## CoRu3Ga4 intermetallic in P4/mmm
r2SCAN meta-GGA results
⟨q_Bader⟩(Co): -0.24 e
⟨q_Bader⟩(Ru): -0.59 e
⟨q_Bader⟩(Ga): 0.50 e

## Ca2LaMg2 in Cmcm
r2SCAN meta-GGA results
⟨q_Bader⟩(Ca): 1.06 e
⟨q_Bader⟩(La): 0.08 e
⟨q_Bader⟩(Mg): -1.10 e